Calculated properties

HfO2 in the monoclinic P21/c phase, anion-doped with S on 1.56% of anion sites (Hf32O63S supercell, zero stress) was studied in r²SCAN+rVV10 (remark: not checked against measurements), where its relative energy with respect to the ferroelectric Pca2_1 phase equals -46.7 meV per formula unit.
the reaction Ru(CH2CHCHCH2)(PhEt)* → Ru(PhEt)* + CH2CHCHCH2* on Ru(0001) precovered with 7.5 CO per nm² (1.59 nm² cell, PhEt: ethylbenzene) was studied in r²SCAN+rVV10//rev-vdW-DF2 (remark: the same calculation in rev-vdW-DF2 missed its lab check on clean surfaces' barriers; a lower path may have been missed; only an estimate, as no saddle converged), where its apparent activation energy relative to the gas-phase reactant equals -0.35 eV.
An O atom (neighbours Ga at 1.87 Å (which has 4 O), Ga at 1.93 Å (6 O), Ga at 1.94 Å (3 O); 2.72 Å from the defect) at an O vacancy with one H 3.0 Å away (charge -1; as H on metal; the missing O was bonded to 3 Ga; the metals nearest to the vacant site are Ga at 1.5 Å, Ga at 1.8 Å, Ga at 2.3 Å, Ga at 3.2 Å and Ga at 3.5 Å) in amorphous Ga2O3 (a-Ga2O3) was studied in r2SCAN (remark: not checked against measurements; a learned potential made the glass; metals trap two of the electrons; without the cell's charged background, about 0.2 eV higher per unit of positive charge; with the core hole its sign may differ), where its initial-state O 1s core-level shift (CLS) from the mean O binding energy in the defect-free film equals -0.04 eV and its initial-state O 1s core-level shift (CLS) from the same atom's binding energy in the pristine structure equals -0.59 eV.
Within r²SCAN+rVV10, the reaction Ge-Se + NH3 → Ge-NH2 + H-Se of one molecule with one Ge-Se bond in non-crystalline GeSe2 (for one representative 2.4 Å Ge–Se bond, attacked Ge coordinated by 4 Se, leaving Se by 2 Ge, Ge–Se–Ge angle 101°) (remark: this method missed its lab check on reaction energies; a learned potential made the glass) is found to have a Gibbs energy of reaction ΔrG (25 °C, all partial pressures 1 bar) of 1.31 eV, a Gibbs energy of reaction ΔrG (400 °C, all partial pressures 1 bar) of 1.86 eV and a Gibbs energy of reaction ΔrG (900 °C, all partial pressures 1 bar) of 2.53 eV.